DFT results

Crystal, Space group, System, Functional, Remark, Conduction-band effective mass [mₑ]
trigonal Sn₃S₅Se, "P3m1, trigonal", at 1.5 GPa, r²SCAN+rVV10, -, 0.37
monoclinic In₃BN₄, "Pm, monoclinic", -, revPBE, doubtful: the gap is so narrow that the bands may be inverted, 0.07
tetragonal ordered Cs₀.₅Rb₀.₅CuHfN₂, "I-42m, tetragonal", -, DFT-PBE, doubtful: the gap is so narrow that the bands may be inverted, 0.30
monoclinic ordered PbS₀.₂₅Se₀.₂₅Te₀.₅, "C2/m, monoclinic", -0.75% uniaxial strain along [100], rev-vdW-DF2, doubtful, 0.13
rhombohedral Sc₃In₃GaN₇, "R3m, rhombohedral", -, SCAN, -, 0.37
tetragonal ordered Hf₀.₂₅Zr₀.₇₅O₂, "P-4m2, tetragonal", -, DFT-r2SCAN, -, 0.90
rhombohedral ordered Cd₀.₅Zn₀.₅SiO₃, "R3, rhombohedral", -, PBE+D3(BJ), -, 0.31
Hf2GeSiO8, I-4, -, DFT-PBEsol, doubtful, 1.21